{"formula": "W3MoSe2Te6", "sg": "P-6m2", "case": "neutral Te vacancy (site 1 of 3), 36-atom cell", "xc": "HISS+SOC", "calculated largest energy gap near the Fermi level [eV]": 0.487, "calculated occupied-unoccupied gap [eV]": 0.487}
{"formula": "silicon(IV) oxide", "sg": "P6322", "xc": "hybrid DFT (HSE06)", "calculated largest energy gap near the Fermi level [eV]": 7.333, "calculated occupied-unoccupied gap [eV]": 7.333, "expt.": "SiO2 (quartz, P3121): band gap 9.0 eV (approximate)"}
{"formula": "In6Ga2TeSe7", "case": "sheet", "xc": "DFT (r2SCAN)", "calculated largest energy gap near the Fermi level [eV]": 1.917, "calculated occupied-unoccupied gap [eV]": 1.917}
{"formula": "tungstia", "sg": "Pbcm", "case": "Nb_W defect, 1-in-8 replacement", "xc": "DFT (PBEsol)", "calculated largest energy gap near the Fermi level [eV]": 1.499, "calculated occupied-unoccupied gap [eV]": 0.000, "expt.": "WO3 (P21/c): band gap 2.8 eV (n-type)"}